Computed values

## Sr2AuO2Br (No. 166), (10-14)-oriented surface
r²SCAN+rVV10 results
ionization energy: 4.37 eV